Compound  Symmetry  System  Method  Ionisation energy [eV]
InGa2N3(100) surface  Cmc21, no. 36  9.9 Å thick film  PBEsol+D3(BJ)  6.12